First-principles data

| Crystal | System | Functional | Remark | Result |
|---|---|---|---|---|
| a free-standing (-111) film of 8 cation layers cut from monoclinic (P21/c) ZrO2 | in-plane lattice relaxed, with areas as cut, bare | r2SCAN+rVV10 | not checked against measurements | γ_surf (mean of both faces) 1.34 J/m^2; relative energy ΔE referenced to monoclinic P21/c bulk 232.5 meV per cation; magnitude of the vacuum potential step across the slab 0.00 eV |
| a free-standing (001) film of 6 cation layers cut from monoclinic (P21/c) Hf0.5Zr0.5O2 | Hf and Zr in alternate planes, with 2 HCl taken up on each face per 27 Å² cell | PBEsol on r2SCAN+rVV10 geometries | not checked against measurements | γ_surf (mean of both faces, relative to the crystal and free HCl at 0 K) -0.14 J/m^2; relative energy ΔE taking the bulk m-phase (P21/c) and isolated HCl at 0 K as zero -40.1 meV per cation; bulk energy of the parent phase with respect to monoclinic P21/c bulk 0.1 meV per cation; ΔE_ads per HCl vs. the bare slab (exothermic if negative) -1.465 eV |